Computed values

## Ir5Pu2B4 in Fmmm, #69
r2SCAN results
formation enthalpy: -0.73 eV atom⁻¹

## AlCo3Si5 in C2/c, #15
r2SCAN results
absorption cross section per particle volume (C_abs/V) for a small sphere immersed in water, 400 to 700 nm: 21 μm²/μm³
absorption cross section per particle volume (C_abs/V) for a small sphere immersed in water, 700 to 1350 nm: 7.6 μm²/μm³

## Nb5Mn4Fe in P4/mmm
r2SCAN results
formation enthalpy: 0.03 eV atom⁻¹

## C8H12MgN2O8 in P21/c
r²SCAN+rVV10 results
electron band mass: 4.90 m0

## Y2AgAu2 in P4/mbm
r2SCAN results
ε2^inter(3 eV): 6.9
ε2^inter(5 eV): 6.4

## W3V3B4 in Amm2, #38
r2SCAN results
mean Bader effective charge QB of V: 0.97 e
mean Bader effective charge QB of W: 0.56 e
mean Bader effective charge QB of B: -1.14 e

## AgPt3Ti8 in P4/mmm, #123
r2SCAN results
ε2^inter(0.5 eV): 49
ε2^inter(0.75 eV): 44
ε2^inter(1 eV): 37
ε2^inter(1.25 eV): 37
ε2^inter(1.5 eV): 33
ε2^inter(2 eV): 30

## Pt2Mg2Y in I4/mmm, #139
r2SCAN results
reflectance at a wavelength of 450 nm: 50 %
reflectance at a wavelength of 550 nm: 52 %
reflectance at a wavelength of 633 nm: 62 %
reflectance at a wavelength of 650 nm: 61 %

## Zn8Cu4Mg in I4/m, #87
r2SCAN results
DOS at the Fermi level: 0.23 per eV per atom

## TlCs2SbBr6 in P21/c, #14
r²SCAN+rVV10 shifted to the HSE06 gap results
long-wavelength refractive index: 2.16
optical permittivity ε_opt: 4.66
589 nm refractive index: 2.50
optical anisotropy Δn in the long-wavelength limit: 0.077
double refraction for 589 nm light: 0.192
optical absorption edge at 1 μm⁻¹ (direct transitions only): 2.03 eV

## InPdBa2O6 in Fm-3m, #225
r2SCAN results
on-site magnetic moment m_Pd: 0.28 Bohr magnetons
on-site magnetic moment m_O: 0.10 Bohr magnetons

## TaV3Mn4 in Pmmm
r2SCAN results
on-site magnetic moment m_Ta: -0.61 Bohr magnetons

## Ca4Au3As in I4/mmm
r2SCAN results
single-crystal elastic constant C11: 87.2 GPa
single-crystal elastic constant C12: 44.8 GPa
single-crystal elastic constant C13: 36.8 GPa
single-crystal elastic constant C33: 89.2 GPa
single-crystal elastic constant C44: 25.0 GPa
single-crystal elastic constant C66: 34.7 GPa

## Ca2ZnBiAs in P21/m
r²SCAN+rVV10 results
single-crystal elastic constant C11: 52.4 GPa
single-crystal elastic constant C12: 24.3 GPa
single-crystal elastic constant C13: 19.3 GPa
single-crystal elastic constant C22: 104 GPa
single-crystal elastic constant C23: 21.5 GPa
single-crystal elastic constant C33: 53.9 GPa

## Bi2OS2 in C2/m, #12
r²SCAN+rVV10 results
b-axis hole effective mass: 1.8 m0
hole effective mass mh* at 5° from [100]: 2.5 m0
hole eff. mass (5° from ab-plane normal): 2.7 m0

## TiBeCsTe3 in P21/m, #11
r²SCAN+rVV10 results
NN Be–Te separation: 2.43 angstrom
NN Ti–Te separation: 2.73 angstrom
NN Cs–Te separation: 3.77 angstrom